According to PET-MAD, Cu$_8$Na$_3$Se$_8$ (P4/mmm) (temperature: 800) has a mean linear thermal expansion coefficient from 300 to 800 K by molecular dynamics with a universal interatomic potential of 30.3 ppm/K.